Task: estimate the RPBE//rev-vdW-DF2 result for the conversion of adsorbed CH3CH2I to adsorbed C2H5 plus adsorbed iodine on Ru(0001) covered beforehand by 1.3 COD per nm² (1.59 nm² cell, cod: 1,5-cyclooctadiene) (remark: further bonds break past the saddle).
Answer: E_a from the adsorbed reactant 0.17 eV and E_a,rev (from separately adsorbed products) 1.36 eV

Task: estimate the binary-encounter-Bethe (BEB) theory on Hartree-Fock orbitals with an ωB97M-V threshold result for gaseous In(O)Me (name: methyloxoindium) (remark: this method missed its lab check).
Answer: maximum of the total ionization cross section σ_ion(E) for electron collisions 9.27 Å²